Simulation summary

Compound; System; Theory; Remark; Result
2×1-reconstructed Si₀.₅Ge₀.₅(100) surface, one H per dimer atom; "etch step (*Ge)Ge(OH)3 + H2O(g) → *GeH + Ge(OH)4(g) (H2O breaking the last Ge-Ge back bond; once the site has reacted with 2 H2O), 1.22 nm² cell"; transition-state theory on rev-vdW-DF2//r2SCAN+rVV10; "r2SCAN+rVV10 missed its lab check on barriers; one random arrangement of the alloy"; "log10 of the rate of passing over the activation barrier in s⁻¹ per available site, gas reactant at 1 Torr, 25 °C -19.0; log10 of the rate of passing over the activation barrier in s⁻¹ per available site, gas reactant at 1 Torr, 250 °C -10.2; log10 of the rate of passing over the activation barrier in s⁻¹ per available site, gas reactant at 1 Torr, 600 °C -5.4; log10 of the rate coefficient in s⁻¹ for crossing the activation barrier from the adsorbed state, 25 °C -15.0; log10 of the rate coefficient in s⁻¹ for crossing the activation barrier from the adsorbed state, 250 °C -3.6; log10 of the rate coefficient in s⁻¹ for crossing the activation barrier from the adsorbed state, 600 °C 2.4"
clean germanium (001) surface with a 2×1 reconstruction; "reaction AsH3(g) → AsH2* + H* (dissociative adsorption; AsH2 goes to the Ge atom and H to the Sn atom) at the two atoms of one dimer (bare Ge and bare Sn), 2.56 nm² cell"; transition-state theory on HSE06-D3(BJ)//r2SCAN+rVV10; r2SCAN+rVV10 missed its lab check on barriers; "log10 of the gas-surface reaction rate in s⁻¹ per free site at a reactant gas pressure of 1 Torr and 300 °C 1.9; log10 of the gas-surface reaction rate in s⁻¹ per free site at a reactant gas pressure of 1 Torr and 400 °C 1.9; log10 of the gas-surface reaction rate in s⁻¹ per free site at a reactant gas pressure of 1 Torr and 500 °C 2.0; lg(k/s⁻¹), adsorbed state → TS, at 300 °C 4.0; lg(k/s⁻¹), adsorbed state → TS, at 400 °C 5.2; lg(k/s⁻¹), adsorbed state → TS, at 500 °C 6.2"
hydrogen-terminated 4H-SiC (0001) with bilayer-height steps; reaction H(g) + H* → H2(g) (abstraction by a radical) at a surface C atom at a step's edge, 2.62 nm² cell; transition-state theory on HSE06-D3(BJ)//r2SCAN+rVV10; r2SCAN+rVV10 missed its lab check on barriers; "log10 of the gas-surface reaction rate in s⁻¹ per free site at a reactant gas pressure of 1 Torr and 1100 °C 4.7; log10 of the gas-surface reaction rate in s⁻¹ per free site at a reactant gas pressure of 1 Torr and 1350 °C 4.8; log10 of the gas-surface reaction rate in s⁻¹ per free site at a reactant gas pressure of 1 Torr and 1600 °C 4.9"
hydroxylated α-cristobalite SiO₂(101) with 4.9 single silanols per nm²; "reaction O-Sn(NMe2)3* + NH3 → O-Sn(NH2)(NMe2)2* + HNMe2 (co-reactant's ligand exchange; following O-H* + Sn(NMe2)4 → O-Sn(NMe2)3* + HNMe2; the grafted Sn is bonded to one O of the surface), 1.63 nm² cell"; transition-state theory on rev-vdW-DF2//r2SCAN+rVV10; "r2SCAN+rVV10 missed its lab check on barriers; the products lie above the transition state"; "log10 of the gas-surface reaction rate in s⁻¹ per free site at a reactant gas pressure of 1 Torr and 100 °C 4.5; log10 of the gas-surface reaction rate in s⁻¹ per free site at a reactant gas pressure of 1 Torr and 200 °C 3.8; log10 of the gas-surface reaction rate in s⁻¹ per free site at a reactant gas pressure of 1 Torr and 300 °C 3.3; log10 of the gas-surface reaction rate in s⁻¹ per free site at a reactant gas pressure of 1 Torr and 400 °C 3.0; lg(k/s⁻¹), adsorbed state → TS, at 100 °C 6.6; lg(k/s⁻¹), adsorbed state → TS, at 200 °C 7.6"
Cl-covered Si0.75Ge0.25(001)-2×1, strained to the lattice of Si (−1.0%); reaction H(g) + Cl* → HCl(g) (abstraction by a radical) at a surface Si atom, 2.36 nm² cell; transition-state theory on RPBE//r2SCAN+rVV10; "r2SCAN+rVV10 missed its lab check on barriers; one random arrangement of the alloy"; "log10 of the gas-surface reaction rate in s⁻¹ per free site at a reactant gas pressure of 1 Torr and 400 °C 4.0; log10 of the gas-surface reaction rate in s⁻¹ per free site at a reactant gas pressure of 1 Torr and 600 °C 4.5; log10 of the gas-surface reaction rate in s⁻¹ per free site at a reactant gas pressure of 1 Torr and 800 °C 4.8; log10 of the gas-surface reaction rate in s⁻¹ per free site at a reactant gas pressure of 1 Torr and 1000 °C 5.0"
Si(111) whose top-layer Si atoms each carry one H; etch step (*Si)3SiH + Br2(g) → (*Si)2SiHBr + *SiBr (Br2 breaking the Si-Si back bond), 1.15 nm² cell; transition-state theory on HSE06-D3(BJ)//r2SCAN+rVV10; "r2SCAN+rVV10 missed its lab check on barriers; a lower path may exist"; "log10 of the rate of passing over the activation barrier in s⁻¹ per available site, gas reactant at 1 Torr, 25 °C -10.4; log10 of the rate of passing over the activation barrier in s⁻¹ per available site, gas reactant at 1 Torr, 250 °C -5.0; log10 of the rate of passing over the activation barrier in s⁻¹ per available site, gas reactant at 1 Torr, 600 °C -2.0; log10 of the rate coefficient in s⁻¹ for crossing the activation barrier from the adsorbed state, 25 °C -5.5; log10 of the rate coefficient in s⁻¹ for crossing the activation barrier from the adsorbed state, 250 °C 2.2; log10 of the rate coefficient in s⁻¹ for crossing the activation barrier from the adsorbed state, 600 °C 6.3"
bare InP(110); etch step NF3(g) → F (on 1 In) + NF2 (on 1 P) (NF3 breaking its N-F bond), 1.47 nm² cell; transition-state theory on r2SCAN+rVV10; not checked against measurements; "log10 of the rate of passing over the activation barrier in s⁻¹ per available site, gas reactant at 1 Torr, 25 °C 4.7; log10 of the rate of passing over the activation barrier in s⁻¹ per available site, gas reactant at 1 Torr, 250 °C 3.7; log10 of the rate of passing over the activation barrier in s⁻¹ per available site, gas reactant at 1 Torr, 600 °C 3.4; log10 of the rate coefficient in s⁻¹ for crossing the activation barrier from the adsorbed state, 25 °C 11.4; log10 of the rate coefficient in s⁻¹ for crossing the activation barrier from the adsorbed state, 250 °C 11.8; log10 of the rate coefficient in s⁻¹ for crossing the activation barrier from the adsorbed state, 600 °C 12.1"
monolayer WS2; etch step Cl2(g) → Cl (held as an anion, near the surface but with no covalent bond to it) + Cl (on 1 S) (Cl2 breaking its Cl-Cl bond), 1.39 nm² cell; transition-state theory on rev-vdW-DF2//r2SCAN+rVV10; not checked against measurements; "log10 of the rate of passing over the activation barrier in s⁻¹ per available site, gas reactant at 1 Torr, 25 °C -16.5; log10 of the rate of passing over the activation barrier in s⁻¹ per available site, gas reactant at 1 Torr, 250 °C -8.3; log10 of the rate of passing over the activation barrier in s⁻¹ per available site, gas reactant at 1 Torr, 600 °C -3.8; log10 of the rate coefficient in s⁻¹ for crossing the activation barrier from the adsorbed state, 25 °C -10.6; log10 of the rate coefficient in s⁻¹ for crossing the activation barrier from the adsorbed state, 250 °C -0.8; log10 of the rate coefficient in s⁻¹ for crossing the activation barrier from the adsorbed state, 600 °C 4.4"
H-covered Ge(110); "reaction BCl3(g) + H* → BCl2* + HCl(g) (exchange with a surface group; the two bonds swap partners) at a surface Ge atom, 1.36 nm² cell"; transition-state theory on RPBE//r2SCAN+rVV10; not checked against measurements; "log10 of the gas-surface reaction rate in s⁻¹ per free site at a reactant gas pressure of 1 Torr and 300 °C -16.4; log10 of the gas-surface reaction rate in s⁻¹ per free site at a reactant gas pressure of 1 Torr and 400 °C -13.6; log10 of the gas-surface reaction rate in s⁻¹ per free site at a reactant gas pressure of 1 Torr and 500 °C -11.5"
adsorbate-free amorphous InGaZnO₄; "etch step *In + *OH + HCl(g) → *In-Cl + H2O(g) (HCl turning OH into H2O, with its Cl going to In; once the site has reacted with 1 HCl), 1.16 nm² cell"; transition-state theory on rev-vdW-DF2//r2SCAN+rVV10; "not checked against measurements; one patch of a glass that a learned potential made; the products lie above the transition state; the reference surface relaxed to a lower form"; "log10 of the rate of passing over the activation barrier in s⁻¹ per available site, gas reactant at 1 Torr, 250 °C 4.9; log10 of the rate of passing over the activation barrier in s⁻¹ per available site, gas reactant at 1 Torr, 600 °C 3.9; log10 of the rate coefficient in s⁻¹ for crossing the activation barrier from the adsorbed state, 25 °C 7.2; log10 of the rate coefficient in s⁻¹ for crossing the activation barrier from the adsorbed state, 250 °C 9.4; log10 of the rate coefficient in s⁻¹ for crossing the activation barrier from the adsorbed state, 600 °C 10.6"
bare (0001)-oriented α-Al₂O₃ surface; etch step CH2F2(g) → CH2F (on 1 O) + F (on 1 Al) (CH2F2 breaking its C-F bond), 1.37 nm² cell; transition-state theory on HSE06-D3(BJ)//r2SCAN+rVV10; not checked against measurements; "log₁₀[r(1 Torr, 250 °C)/s⁻¹] for reaction from the gas phase (r per free site) 0.1; log₁₀[r(1 Torr, 600 °C)/s⁻¹] for reaction from the gas phase (r per free site) 0.6; log₁₀[k(25 °C)/s⁻¹] for reaction from the adsorbed complex -2.9; log₁₀[k(250 °C)/s⁻¹] for reaction from the adsorbed complex 3.5; log₁₀[k(600 °C)/s⁻¹] for reaction from the adsorbed complex 6.9"
bare amorphous HfO2; etch step CF4(g) → CF3 (on 1 O) + F (on 1 Hf) (CF4 breaking its C-F bond), 1.19 nm² cell; transition-state theory on ωB97M-V//r2SCAN+rVV10; "not checked against measurements; one patch of a glass that a learned potential made"; "log10 of the rate of passing over the activation barrier in s⁻¹ per available site, gas reactant at 1 Torr, 25 °C -22.2; log10 of the rate of passing over the activation barrier in s⁻¹ per available site, gas reactant at 1 Torr, 250 °C -11.7; log10 of the rate of passing over the activation barrier in s⁻¹ per available site, gas reactant at 1 Torr, 600 °C -6.0; log10 of the rate coefficient in s⁻¹ for crossing the activation barrier from the adsorbed state, 25 °C -19.0; log10 of the rate coefficient in s⁻¹ for crossing the activation barrier from the adsorbed state, 250 °C -5.6; log10 of the rate coefficient in s⁻¹ for crossing the activation barrier from the adsorbed state, 600 °C 1.6"